Computed values

Crystal	Symmetry	Case	Functional	Volume [Å³ per atom]
ordered Al0.75Ga0.25Sb	No. 215	-	DFT-PBE	30
Au3CuSn4	No. 51	+1% uniaxial strain along [001]	DFT-PBEsol	22